DFT results

With optB88-vdW//r2SCAN+rVV10, we obtain for the reaction RuCpEt(CO)2 → C9H9O2Ru* + H* (by C-H scission; RuCpEt(CO)2 = dicarbonyl(cyclopentadienyl)(ethyl)ruthenium) at a full inhibitor layer of acetylacetone (enol) (bound by Hacac → C5H7O2* + ½ H2; 2.5 per nm²), less one molecule per cell, on bare Ru(0001) (1.57 nm² cell) (remark: not checked against measurements) an energy of the transition state with respect to the separated reactants of -0.29 eV, an activation energy E_a referenced to the adsorbed state of 0.70 eV, a change in transition-state energy due to the inhibitor (inhibited − uninhibited, most favorable site on each) of 1.93 eV and an energy change of reaction from isolated reactants to adsorbed products of -0.72 eV.